Computed values

Task: estimate the HSE06-D3(BJ)//r2SCAN+rVV10 with a ωB97M-V cluster correction result for the reaction O-In(NMe2)2* + NH3 → O-In(NH2)(NMe2)* + HNMe2 (co-reactant's ligand exchange; following O-H* + In(NMe2)3 → O-In(NMe2)2* + HNMe2; the grafted In is bonded to one O and one OH of the surface) on α-cristobalite SiO2(101) surface with 4.9 single silanol groups/nm² (1.63 nm² cell) (remark: r2SCAN+rVV10 missed its lab check on barriers; a barrierless path may exist; a higher saddle may lie on the way; a lower path may exist; the saddle covers only a later part of the step; the starting surface has a lower form).
Answer: Ea (from the adsorbed state) 0.43 eV and transition-state energy relative to the separated reactants -0.44 eV